Computed values

r²SCAN+rVV10 predicts that a freestanding Hf0.5Zr0.5O2 membrane with (-111) faces and 6 cation layers, derived from the monoclinic P21/c polymorph (Hf and Zr on alternating cation planes, unpassivated surfaces, 1 Be_Hf and 1 V_O per 44 Å² supercell, dopants in the first (outermost) cation layer) (remark: not checked against measurements) has a dopant solution energy per Be atom, wurtzite BeO consumed and monoclinic HfO2 released of 1.077 eV per Be and a ΔE_vac(doped) − ΔE_vac(undoped) with ΔE_vac taken as dopant-side face minus far face of 0.27 eV.

r²SCAN on r²SCAN+rVV10 geometries gives a substrate-free film of 7 cation planes cut parallel to (100) from a halite-type MgO crystal (Fm-3m) (p(3×3), clean surfaces, 1 Be on Mg sites per 79 Å², dopants in the central layers) (remark: not checked against measurements) a solution energy (taking up wurtzite BeO and giving off rock-salt MgO) of 1.744 eV per Be and an absolute value of the change in the vacuum potential jump on dopant incorporation of 0.32 eV.